the reaction MoCp(CO)(NO)* → MoCp(NO)* + CO* on Mo(110) by RPBE//rev-vdW-DF2 (remark: the top lies below the separated reactants or products) -> forward activation barrier from the adsorbed reactant 0.69 eV
reaction Ru(cymene)* → Ru(cyclo[C(CH(CH3)2)CHCHC(CH2)CHCH])* + H* on Ru(0001), cymene: p-cymene by rev-vdW-DF2 (remark: this method missed its lab check) -> forward activation barrier from the adsorbed reactant 0.86 eV